[DFT-PBEsol] WSe4 [P4/mcc] (remark: doubtful: the cell is unstable against strain in DFT): single-crystal elastic constant C11 = 39.95 GPa, single-crystal elastic constant C12 = 81.26 GPa, single-crystal elastic constant C13 = 13.27 GPa, single-crystal elastic constant C33 = 153.4 GPa, single-crystal elastic constant C44 = 4.52 GPa
[DFT-HSE06] La₅Nb₂O₁₂ [C2/m]: formation enthalpy = -3.36 eV per atom
[DFT-r2SCAN] Sr₂CdPbS₄ [P2/m]: mean distance between the cadmium site and the 6 closest atoms = 2.857 angstrom
[DFT-r2SCAN] Ta2Sn [I4/mmm]: room-temperature resistivity = 19.1 micro-ohm cm
[DFT-r2SCAN] CsSbCl₆ [R3̄], (0001) in-plane biaxial strain of +1.2%: elastic strain energy = 0.521 meV/atom, average in-plane normal stress (+ tensile, − compressive) = 0.213 GPa
[DFT (LDA)] BeCdSe₂ [I4̄2d]: formation enthalpy = -0.66 eV per atom
[DFT-r2SCAN] Ta₂CrIr [P4/mmm]: volume per atom = 15.3 Å3/atom
[rSCAN] NbRuBi [F4̄3m]: formation enthalpy = -0.16 eV per atom
[PET-OMat-S (machine-learned potential)] ordered ZnS₀.₂₅Se₀.₂₅Te₀.₅ [Amm2]: Hill-averaged shear modulus GH = 24.60 GPa, E_VRH = 63.51 GPa, νH = 0.291, longitudinal wave velocity of the polycrystalline aggregate = 4.049 km/s, polycrystalline transverse sound velocity = 2.199 km/s, Debye temperature derived from elastic moduli = 247.8 K
[DFT-PBEsol] RuLiO₃ [Pmmm]: average DOS within approximately ±0.2 eV of the Fermi level = 0.681 states/eV per atom
[DFT-r2SCAN] Ag₂SiS₃ [P2₁/c]: volume per atom = 21.5 Å3/atom
[PBEsol+DMFT] MgTiZn [P4/nmm]: largest paramagnetic-state d-shell local moment at long times = 0.235 Bohr magnetons, max. instantaneous d moment = 1.723 Bohr magnetons, quasiparticle mass enhancement factor m*/mb = 1.192
[MACE-MPA-0 (machine-learned potential)] Ti₃Cu₄Ga₂ [P6̄2m]: volume per atom = 14.6 Å3/atom
[r2SCAN+D3(BJ)] CH₂N₄ [P1], 6 GPa: frequency of the lowest Γ-point optical mode (negative values denote imaginary frequencies) = 152.4 cm-1
[BEEF-vdW] PbSnSeS [Pmm2]: frequency of the lowest Γ-point optical mode (negative values denote imaginary frequencies) = -103.8 cm-1
[MACE-MPA-0 (machine-learned potential)] AgZnAsO₄ [I4̄]: volume per atom = 15.7 Å3/atom
[r2SCAN+rVV10] KHI₂ [C2/c]: formation enthalpy = -0.99 eV per atom
[DFT-HSE06] PbCdSnSe3 [P3m1]: compression modulus = 56 GPa
[PET-OMAD-S (machine-learned potential)] HfTaAg [P4/nmm] (remark: without LO-TO splitting): top zone-centre optical mode = 164 cm-1
[BLYP] Zr3CN2 [Cm]: formation enthalpy = -1.02 eV per atom
[DFT-PBEsol] wolframite-type InVO4 [P2/c], +1.5% biaxial strain in the (001) plane: frequency of the lowest Γ-point optical mode (negative values denote imaginary frequencies) = 89.96 cm-1, ε∞ (isotropic average) = 6.883, directionally averaged long-wavelength refractive index = 2.623
[DFT-r2SCAN] CoRhAg2Te8 [C2/m]: mean bond length at the Rh site for 6-fold coordination = 2.674 angstrom, mean bond length at the Co site for 6-fold coordination = 2.584 angstrom
[DFT-r2SCAN] Ag₂CuSbSe₄ [I4̄2m]: formation enthalpy = -0.16 eV per atom
[MACE-MPA-0 (machine-learned potential)] ScAsO₄ [I4₁/a]: single-crystal elastic constant C44 = 37.67 GPa, frequency of the highest optical mode at Γ in the computed cell = 754.7 cm-1, νH = 0.334, longitudinal wave velocity of the polycrystalline aggregate = 7.010 km/s, polycrystalline transverse sound velocity = 3.502 km/s, Debye temperature derived from elastic moduli = 529.0 K